formula	system	method	remark	isotropic hyperfine interaction with the ²⁹Si nucleus [MHz]	anisotropic ²⁹Si hyperfine constant b (A∥ = a + 2b) [MHz]
4H-silicon carbide	substitutional arsenic impurity at the silicon site paired with a substitutional beryllium impurity at the silicon site, 4H polytype, charge 0, spin 1/2, on the hexagonal site of Si and the quasi-cubic site of Si, about C1 symmetry, nucleus: Si with 4 C at 1.86 to 1.90 Å, 1.86 Å from the atom with the most spin, the 3rd highest in isotropic coupling's size of 3 such	DD-PBE0 on HSE06 geometries	the isotropic part lacks core polarization	22.4	0.42
silicon	aluminum at a substitutional site paired with selenium at a substitutional site, charge 0, spin 1/2, about C3v symmetry, nucleus: Si with 4 Si at 2.35 to 2.36 Å, 5.83 Å from the atom with the most spin, mean of 3 alike	r2SCAN on HSE06 geometries	probably depends on the cell's size; the isotropic part lacks core polarization	-16.1	-0.30